Formula	Symmetry	Case	Theory	Remark	Highest optical phonon frequency at Γ [cm^-1]
intermetallic Ir₃CuAl₆	P3m1	-	MACE-MPA-0 (machine-learned potential)	without LO-TO splitting	371
Hg₈S₆TeSe	Pm	-	Stillinger-Weber (force field)	without LO-TO splitting	343
C₁₃H₁₆Ru	P1̄	P = 2 GPa	rVV10	without LO-TO splitting	3144
intermetallic TiNb₅Ir₂	P4̄m2	-	SevenNet-l3i5 (machine-learned potential)	without LO-TO splitting	293